Computed values

We ran r²SCAN on the Co–Co solute pair (both atoms on Cu lattice sites) in Cu (Fm-3m) (108-site cell, d = 3.58 Å (sites 3.57 Å apart), 4 host neighbours in common, FM-aligned moments) (remark: a lower filling of the d orbitals may be missing) and found that its local magnetic moment on Co is 1.87 μ_B.